Calculated properties

Calculations on gaseous Nb(CF3)Cl4 (name: tetrachloro(trifluoromethyl)niobium) with binary-encounter-Bethe (BEB) theory on G0W0 levels//ωB97X-D3(BJ) (remark: not checked against measurements) yield an electron-impact total ionization cross section (TICS) at 100 eV of 21.8 Å², an electron-impact total ionization cross section (TICS) at 200 eV of 17.8 Å², an electron-impact total ionization cross section (TICS) at 500 eV of 10.8 Å² and an electron-impact total ionization cross section (TICS) at 1000 eV of 6.61 Å².